- amorphous In-Ga-Zn oxide (In:Ga:Zn = 2:2:1), In atom (bonded to 6 O; 3.49 Å from the defect) at interstitial H (charge +1; as a hydroxyl; nearest metals Zn at 2.4 Å, In at 2.6 Å, In at 2.7 Å, Zn at 2.8 Å and Ga at 2.9 Å): LAK on r²SCAN geometries (remark: such values missed their lab check, which had only other elements; a learned potential made the glass) ¹¹⁵In quadrupole coupling C_Q (eQV_zz/h) -164 MHz
- amorphous mixed oxide of indium, gallium and zinc in the atomic proportions 2:1:1, Ga atom (neighbours O at 1.85, 1.89, 1.92, 1.95 and 2.28 Å; nearest metal Zn at 3.05 Å), no defects, quench #4: LAK ΔSCF on r²SCAN geometries (remark: not checked against measurements; a learned potential made the glass) core-electron binding energy shift ΔCEBE of Ga 2p from the Ga mean in the defect-free film 0.22 eV